Relaxed structures from a DFT study of interstitial La at the 90° Shockley partial in Si (Fd-3m)

They can include metastable forms and reference structures, such as a clean host or a free molecule. Learned potentials proposed many of the starting structures, and made any amorphous part.

The defect in the dipole's cell (LaSi576, charge +3), relaxed in r2SCAN:
577
Lattice="18.8433 -18.9121 -0.0004 21.0148 18.9121 -0.0003 0 0 15.3992" pbc="T T T"
Si 16.464 -12.994 0.034
Si 23.096 -12.977 0.041
Si 18.679 -12.204 0.032
Si 25.269 -12.134 0.039
Si 11.936 -9.827 0.02
Si 7.476 -6.641 0.043
Si 9.708 -5.783 0.039
Si 30.697 3.592 0.042
Si 30.699 5.959 0.015
Si 32.973 6.687 0.027
Si 26.248 9.075 -0.001
Si 28.486 9.875 0.026
Si 15.194 12.162 0.043
Si 21.77 12.205 0.026
Si 17.392 12.928 0.009
Si 23.981 13.001 0.037
Si 17.341 15.259 0.035
Si 21.022 -16.146 0.084
Si 16.583 -15.353 0.074
Si 9.698 -3.367 0.06
Si 31.969 -2.834 0.113
Si 5.083 -2.743 0.094
Si 38.138 -0.407 0.092
Si 35.94 0.386 0.075
Si 35.395 2.717 0.083
Si 8.645 2.904 0.125
Si 4.353 3.58 0.091
Si 23.892 15.359 0.072
Si 19.49 16.137 0.058
Si 4.755 -0.387 0.244
Si 2.503 0.409 0.165
Si 9.091 0.626 0.524
Si 32.724 -0.648 0.715
Si 11.355 0.632 1.422
Si 15.728 -0.396 1.695
Si 19.872 -3.555 1.843
Si 13.145 -3.472 1.821
Si 15.442 -2.742 1.823
Si 22.104 -2.749 1.847
Si 34.798 -0.622 1.849
Si 28.853 -0.462 1.812
Si 22.323 -0.395 1.799
Si 17.986 0.394 1.766
Si 24.554 0.422 1.8
Si 18.267 2.742 1.825
Si 11.771 2.914 1.784
Si 20.5 3.548 1.843
Si 13.984 3.599 1.807
Si 14.049 5.937 1.849
Si 15.286 -12.256 1.947
Si 15.273 -9.869 1.919
Si 21.952 -9.839 1.92
Si 28.523 -9.79 1.875
Si 17.51 -9.078 1.913
Si 24.151 -9.027 1.916
Si 30.744 -6.776 1.878
Si 17.542 -6.709 1.877
Si 24.171 -6.681 1.885
Si 13.085 -5.853 1.875
Si 19.775 -5.916 1.876
Si 26.383 -5.902 1.874
Si 26.45 -3.557 1.862
Si 28.674 -2.818 1.892
Si 24.904 2.763 1.854
Si 27.193 3.531 1.905
Si 20.621 5.905 1.875
Si 27.308 5.906 1.898
Si 16.255 6.699 1.872
Si 22.85 6.705 1.888
Si 9.686 6.806 1.864
Si 16.286 9.042 1.913
Si 22.897 9.066 1.918
Si 11.904 9.817 1.871
Si 18.487 9.832 1.918
Si 25.125 9.856 1.93
Si 17.714 -16.151 2.001
Si 19.908 -15.346 2.002
Si 13.043 -13.09 1.955
Si 19.794 -12.992 1.961
Si 21.991 -12.193 1.959
Si 10.814 -9.019 1.95
Si 10.828 -6.615 1.952
Si 32.931 -6.006 1.982
Si 6.323 -5.879 1.974
Si 6.255 -3.508 2.008
Si 35.116 -2.928 1.98
Si 8.474 -2.645 2.021
Si 31.737 2.689 2.029
Si 5.444 2.773 2.027
Si 34.093 3.406 1.969
Si 7.57 3.668 2.037
Si 7.509 6 1.968
Si 29.567 6.666 1.977
Si 29.601 9.066 1.956
Si 18.468 12.179 1.955
Si 25.113 12.225 1.959
Si 20.66 12.988 1.958
Si 20.57 15.341 1.994
Si 22.759 16.148 2.006
Si 32.924 -3.676 2.07
Si 1.446 -0.405 2.091
Si 39.057 0.405 2.073
Si 5.816 0.426 2.194
Si 31.175 0.335 2.326
Si 8.093 -0.307 2.383
Si 12.369 -0.302 3.416
Si 14.658 0.406 3.595
Si 12.026 -2.645 3.737
Si 19.04 -0.406 3.707
Si 25.566 -0.403 3.722
Si 21.281 0.409 3.733
Si 27.775 0.392 3.684
Si 14.987 2.75 3.724
Si 10.772 3.764 3.734
Si 18.627 -9.857 3.841
Si 25.225 -9.823 3.845
Si 14.164 -9.057 3.839
Si 20.844 -9.061 3.838
Si 27.422 -9.05 3.803
Si 14.192 -6.674 3.802
Si 20.869 -6.703 3.804
Si 27.422 -6.731 3.797
Si 29.642 -6.061 3.795
Si 16.445 -5.909 3.797
Si 23.084 -5.901 3.804
Si 29.655 -3.756 3.801
Si 16.537 -3.545 3.756
Si 23.169 -3.548 3.774
Si 18.794 -2.758 3.764
Si 25.386 -2.756 3.774
Si 28.296 2.707 3.832
Si 21.573 2.757 3.77
Si 17.207 3.538 3.754
Si 23.826 3.561 3.791
Si 17.317 5.893 3.793
Si 23.952 5.921 3.812
Si 10.778 6.069 3.776
Si 12.995 6.746 3.777
Si 19.533 6.69 3.805
Si 26.201 6.7 3.835
Si 19.577 9.044 3.84
Si 13.001 9.067 3.8
Si 15.201 9.823 3.844
Si 21.788 9.846 3.849
Si 21.017 -16.153 3.933
Si 16.525 -15.377 3.897
Si 16.437 -13.014 3.875
Si 23.085 -12.99 3.889
Si 18.658 -12.218 3.873
Si 25.257 -12.155 3.887
Si 11.926 -9.857 3.868
Si 7.479 -6.644 3.894
Si 9.71 -5.784 3.889
Si 9.702 -3.369 3.909
Si 5.082 -2.746 3.945
Si 37.868 -0.422 3.93
Si 35.536 0.345 3.914
Si 35.311 2.715 3.895
Si 4.348 3.571 3.94
Si 30.685 5.838 3.915
Si 32.935 6.649 3.882
Si 26.249 9.076 3.854
Si 28.488 9.873 3.885
Si 15.183 12.155 3.9
Si 21.768 12.204 3.881
Si 17.365 12.955 3.891
Si 23.979 12.998 3.889
Si 23.889 15.356 3.925
Si 19.45 16.148 3.919
Si 31.78 -2.88 3.985
Si 2.503 0.405 4.018
Si 8.648 2.903 3.973
Si 30.627 3.437 3.969
Si 17.301 15.296 3.953
Si 4.756 -0.391 4.096
Si 9.098 0.626 4.37
Si 31.152 -0.652 4.478
Si 11.36 0.633 5.271
Si 28.926 -0.652 5.401
Si 15.723 -0.397 5.549
Si 17.978 0.393 5.625
Si 11.771 2.916 5.634
Si 28.52 -9.794 5.725
Si 30.738 -6.789 5.73
Si 17.552 -6.698 5.726
Si 24.146 -6.71 5.733
Si 13.085 -5.856 5.723
Si 19.784 -5.908 5.725
Si 26.351 -5.949 5.719
Si 19.88 -3.55 5.693
Si 26.39 -3.618 5.7
Si 13.145 -3.475 5.671
Si 28.598 -2.942 5.693
Si 15.441 -2.744 5.674
Si 22.113 -2.744 5.698
Si 22.334 -0.392 5.663
Si 24.564 0.424 5.657
Si 18.265 2.741 5.678
Si 24.918 2.764 5.716
Si 20.499 3.547 5.699
Si 13.983 3.6 5.656
Si 14.047 5.939 5.698
Si 20.622 5.903 5.727
Si 16.253 6.7 5.723
Si 22.85 6.704 5.742
Si 9.686 6.802 5.714
Si 11.903 9.808 5.727
Si 17.678 -16.156 5.828
Si 19.881 -15.357 5.838
Si 13.088 -13.023 5.807
Si 19.777 -13.002 5.804
Si 15.315 -12.215 5.796
Si 21.977 -12.206 5.805
Si 21.937 -9.854 5.768
Si 15.291 -9.844 5.767
Si 17.523 -9.061 5.761
Si 10.814 -9.028 5.797
Si 24.133 -9.049 5.764
Si 10.83 -6.621 5.8
Si 32.915 -5.984 5.819
Si 6.326 -5.881 5.824
Si 34.996 -2.781 5.848
Si 27.204 3.532 5.751
Si 34.169 3.517 5.827
Si 27.311 5.9 5.763
Si 7.509 5.997 5.817
Si 29.571 6.656 5.83
Si 16.283 9.042 5.764
Si 22.899 9.064 5.769
Si 29.604 9.054 5.812
Si 18.484 9.832 5.769
Si 25.127 9.855 5.784
Si 18.461 12.18 5.808
Si 25.117 12.223 5.808
Si 20.65 12.997 5.805
Si 20.558 15.355 5.843
Si 32.863 -3.651 5.895
Si 6.261 -3.51 5.855
Si 8.478 -2.645 5.868
Si 1.387 -0.406 5.901
Si 34.576 -0.441 5.939
Si 38.964 0.393 5.86
Si 31.937 2.68 5.874
Si 5.447 2.772 5.872
Si 7.572 3.667 5.885
Si 22.749 16.152 5.851
Si 5.83 0.428 6.035
Si 8.103 -0.308 6.229
Si 32.309 0.348 6.222
Si 12.366 -0.302 7.268
Si 27.988 0.325 7.37
Si 14.653 0.408 7.448
Si 25.703 -0.403 7.511
Si 27.423 -6.732 7.645
Si 29.644 -6.057 7.646
Si 16.449 -5.906 7.646
Si 29.649 -3.753 7.629
Si 16.54 -3.543 7.606
Si 23.182 -3.539 7.625
Si 18.798 -2.756 7.614
Si 25.401 -2.747 7.614
Si 12.025 -2.645 7.587
Si 19.042 -0.404 7.562
Si 21.284 0.409 7.586
Si 28.375 2.667 7.626
Si 14.982 2.752 7.576
Si 21.579 2.756 7.625
Si 17.203 3.537 7.604
Si 23.834 3.561 7.642
Si 10.772 3.764 7.585
Si 17.315 5.891 7.642
Si 10.777 6.069 7.628
Si 12.996 6.743 7.63
Si 16.458 -12.991 7.724
Si 23.084 -12.991 7.735
Si 18.673 -12.204 7.725
Si 25.256 -12.157 7.735
Si 11.931 -9.848 7.72
Si 18.636 -9.844 7.691
Si 25.224 -9.824 7.693
Si 20.851 -9.053 7.688
Si 27.422 -9.051 7.654
Si 14.17 -9.05 7.689
Si 14.196 -6.669 7.653
Si 20.876 -6.696 7.655
Si 7.481 -6.645 7.745
Si 23.09 -5.894 7.654
Si 9.711 -5.786 7.737
Si 30.714 5.806 7.748
Si 23.954 5.92 7.666
Si 19.531 6.688 7.653
Si 26.204 6.7 7.686
Si 32.949 6.664 7.73
Si 19.578 9.041 7.684
Si 13.002 9.063 7.653
Si 26.252 9.075 7.708
Si 15.197 9.836 7.69
Si 21.787 9.848 7.694
Si 28.491 9.871 7.734
Si 15.174 12.172 7.737
Si 21.77 12.207 7.72
Si 17.353 12.987 7.725
Si 23.981 13.002 7.733
Si 21.012 -16.151 7.767
Si 16.56 -15.35 7.752
Si 9.703 -3.37 7.758
Si 31.777 -2.878 7.832
Si 5.086 -2.742 7.786
Si 37.949 -0.404 7.818
Si 2.495 0.406 7.819
Si 35.683 0.397 7.825
Si 35.361 2.755 7.756
Si 8.647 2.903 7.823
Si 30.711 3.389 7.775
Si 4.344 3.57 7.782
Si 17.261 15.339 7.763
Si 23.896 15.36 7.763
Si 19.436 16.155 7.768
Si 4.752 -0.388 7.918
Si 9.099 0.627 8.22
Si 31.338 -0.599 8.257
Si 11.358 0.635 9.122
Si 29.071 -0.621 9.173
Si 15.722 -0.397 9.4
Si 26.429 -3.589 9.538
Si 13.145 -3.473 9.521
Si 19.887 -3.545 9.543
Si 28.644 -2.898 9.528
Si 15.441 -2.743 9.523
Si 22.122 -2.74 9.544
Si 22.383 -0.391 9.49
Si 17.976 0.394 9.475
Si 24.64 0.41 9.45
Si 18.261 2.742 9.527
Si 11.77 2.917 9.486
Si 20.494 3.548 9.544
Si 13.981 3.604 9.51
Si 15.331 -12.203 9.646
Si 15.299 -9.833 9.617
Si 21.95 -9.841 9.617
Si 28.521 -9.792 9.577
Si 17.531 -9.053 9.612
Si 10.818 -9.021 9.646
Si 24.146 -9.036 9.614
Si 30.744 -6.786 9.579
Si 17.557 -6.691 9.576
Si 24.163 -6.694 9.582
Si 13.086 -5.853 9.573
Si 19.789 -5.903 9.576
Si 26.37 -5.925 9.566
Si 24.954 2.753 9.55
Si 27.258 3.498 9.555
Si 14.045 5.943 9.553
Si 20.619 5.902 9.575
Si 27.331 5.878 9.596
Si 16.253 6.701 9.569
Si 22.846 6.707 9.587
Si 9.685 6.804 9.566
Si 16.284 9.043 9.604
Si 22.898 9.067 9.616
Si 11.905 9.811 9.579
Si 18.485 9.835 9.606
Si 25.124 9.862 9.628
Si 18.468 12.185 9.63
Si 20.66 12.993 9.646
Si 17.724 -16.138 9.673
Si 19.915 -15.34 9.689
Si 13.103 -13.006 9.655
Si 19.797 -12.987 9.653
Si 21.993 -12.193 9.655
Si 10.83 -6.616 9.651
Si 32.923 -5.978 9.672
Si 6.323 -5.872 9.668
Si 32.87 -3.642 9.737
Si 6.259 -3.503 9.701
Si 35.015 -2.778 9.7
Si 8.477 -2.644 9.716
Si 1.469 -0.399 9.743
Si 39.097 0.422 9.689
Si 31.984 2.661 9.72
Si 5.439 2.773 9.72
Si 34.201 3.537 9.677
Si 7.566 3.667 9.734
Si 7.507 5.998 9.667
Si 29.591 6.641 9.656
Si 29.612 9.047 9.656
Si 25.115 12.229 9.655
Si 20.575 15.347 9.67
Si 22.764 16.152 9.689
Si 34.672 -0.43 9.799
Si 5.818 0.427 9.873
Si 8.094 -0.306 10.072
Si 32.399 0.333 10.108
Si 12.363 -0.302 11.118
Si 28.029 0.342 11.135
Si 25.734 -0.4 11.34
Si 14.651 0.407 11.297
Si 12.024 -2.644 11.437
Si 19.058 -0.403 11.402
Si 21.309 0.407 11.412
Si 14.983 2.75 11.425
Si 10.768 3.767 11.435
Si 18.648 -9.833 11.541
Si 25.231 -9.816 11.544
Si 14.177 -9.042 11.539
Si 20.862 -9.044 11.539
Si 27.429 -9.038 11.505
Si 14.198 -6.663 11.503
Si 20.886 -6.688 11.505
Si 27.433 -6.716 11.495
Si 29.658 -6.043 11.498
Si 16.452 -5.901 11.496
Si 23.101 -5.887 11.503
Si 29.666 -3.734 11.474
Si 16.542 -3.54 11.455
Si 23.195 -3.532 11.47
Si 18.802 -2.754 11.461
Si 25.42 -2.742 11.454
Si 28.4 2.674 11.475
Si 21.58 2.757 11.462
Si 17.202 3.54 11.453
Si 23.834 3.556 11.463
Si 17.314 5.895 11.491
Si 23.954 5.918 11.505
Si 10.776 6.073 11.48
Si 19.531 6.689 11.499
Si 26.203 6.698 11.509
Si 12.993 6.754 11.484
Si 19.579 9.042 11.526
Si 13 9.078 11.511
Si 26.25 9.076 11.547
Si 15.206 9.827 11.535
Si 21.788 9.848 11.542
Si 21.02 -16.146 11.626
Si 16.611 -15.328 11.601
Si 16.48 -12.972 11.573
Si 23.089 -12.984 11.588
Si 18.693 -12.19 11.575
Si 25.261 -12.149 11.587
Si 11.937 -9.836 11.57
Si 7.476 -6.636 11.587
Si 9.709 -5.781 11.586
Si 9.699 -3.366 11.609
Si 5.087 -2.741 11.637
Si 38.099 -0.399 11.618
Si 35.895 0.439 11.566
Si 35.426 2.774 11.581
Si 30.747 3.404 11.602
Si 4.351 3.576 11.638
Si 30.73 5.827 11.594
Si 32.967 6.678 11.578
Si 28.485 9.883 11.566
Si 15.196 12.157 11.573
Si 21.773 12.205 11.568
Si 17.38 12.96 11.56
Si 23.983 13.002 11.582
Si 17.321 15.304 11.572
Si 23.897 15.36 11.613
Si 19.482 16.147 11.598
Si 31.81 -2.881 11.701
Si 2.528 0.413 11.682
Si 8.643 2.906 11.673
Si 4.771 -0.385 11.777
Si 9.086 0.627 12.07
Si 31.438 -0.596 12.159
Si 28.915 -0.693 12.992
Si 11.35 0.633 12.971
Si 15.726 -0.396 13.245
Si 22.383 -0.391 13.33
Si 17.983 0.395 13.315
Si 24.644 0.414 13.278
Si 11.767 2.914 13.334
Si 28.528 -9.777 13.429
Si 17.561 -6.685 13.426
Si 24.161 -6.695 13.435
Si 30.753 -6.743 13.445
Si 13.086 -5.852 13.423
Si 19.793 -5.9 13.424
Si 26.37 -5.93 13.421
Si 26.407 -3.597 13.395
Si 13.144 -3.471 13.371
Si 19.89 -3.542 13.39
Si 28.638 -2.951 13.398
Si 15.441 -2.742 13.372
Si 22.127 -2.74 13.39
Si 18.266 2.743 13.374
Si 24.921 2.76 13.387
Si 20.5 3.55 13.389
Si 27.205 3.524 13.355
Si 13.98 3.599 13.357
Si 14.047 5.937 13.399
Si 20.62 5.906 13.422
Si 27.312 5.901 13.433
Si 16.253 6.701 13.421
Si 22.849 6.705 13.432
Si 9.689 6.815 13.418
Si 11.906 9.841 13.438
Si 17.72 -16.141 13.541
Si 19.913 -15.341 13.549
Si 13.136 -12.967 13.504
Si 19.796 -12.987 13.509
Si 15.359 -12.182 13.499
Si 21.993 -12.193 13.509
Si 15.31 -9.817 13.468
Si 21.95 -9.841 13.47
Si 10.816 -9.016 13.494
Si 17.54 -9.045 13.462
Si 24.148 -9.035 13.466
Si 10.829 -6.612 13.501
Si 32.957 -6.003 13.51
Si 6.323 -5.877 13.52
Si 35.107 -2.851 13.512
Si 35.066 -0.49 13.506
Si 32.119 2.793 13.53
Si 34.327 3.583 13.53
Si 7.512 6.006 13.52
Si 29.564 6.684 13.469
Si 16.286 9.044 13.458
Si 22.897 9.066 13.464
Si 29.6 9.078 13.49
Si 18.491 9.822 13.455
Si 25.125 9.858 13.476
Si 18.48 12.166 13.477
Si 25.114 12.226 13.506
Si 20.666 12.988 13.498
Si 20.584 15.342 13.524
Si 22.771 16.152 13.543
Si 32.95 -3.675 13.566
Si 6.255 -3.505 13.555
Si 8.473 -2.643 13.569
Si 1.49 -0.396 13.602
Si 39.127 0.422 13.554
Si 5.444 2.776 13.575
Si 7.57 3.673 13.587
Si 5.815 0.429 13.74
Si 32.948 0.373 13.769
Si 8.091 -0.306 13.931
La 30.489 0.736 14.931
Si 12.364 -0.302 14.966
Si 14.655 0.407 15.145
Si 19.054 -0.403 15.245
Si 27.756 0.3 15.171
Si 16.451 -5.903 15.346
Si 23.163 -3.555 15.327
Si 16.542 -3.541 15.304
Si 18.8 -2.754 15.309
Si 25.388 -2.794 15.326
Si 12.024 -2.644 15.287
Si 25.543 -0.451 15.255
Si 21.302 0.409 15.256
Si 14.985 2.75 15.273
Si 21.578 2.758 15.313
Si 28.233 2.754 15.323
Si 17.206 3.538 15.301
Si 23.833 3.561 15.32
Si 10.77 3.764 15.284
Si 17.317 5.894 15.341
Si 10.778 6.069 15.327
Si 12.996 6.744 15.328
Si 18.636 -9.846 15.394
Si 25.248 -9.793 15.396
Si 20.851 -9.055 15.391
Si 14.176 -9.043 15.39
Si 27.45 -9.001 15.357
Si 14.198 -6.663 15.354
Si 20.871 -6.7 15.357
Si 27.472 -6.665 15.351
Si 23.085 -5.905 15.356
Si 29.697 -5.926 15.363
Si 29.746 -3.571 15.374
Si 23.951 5.921 15.356
Si 19.532 6.691 15.352
Si 26.201 6.697 15.367
Si 19.578 9.046 15.385
Si 13.005 9.065 15.352
Si 15.205 9.828 15.392
Si 21.789 9.847 15.394
